According to r2SCAN+rVV10, C17H9ClN2O2 (P-1) has a valence-band separation E_v1 − E_v2 of 0.01 eV. At the r2SCAN meta-GGA level, Li2BaGeSe2S2 (C2) shows a valence-band separation E_v1 − E_v2 of 0.45 eV. According to r2SCAN meta-GGA, GaPSeS3 (P1) has a valence-band separation E_v1 − E_v2 of 0.58 eV. At the r2SCAN+rVV10 level, Cs2Rb3NaCl6 (C2/m) shows a valence-band separation E_v1 − E_v2 of 0.00 eV.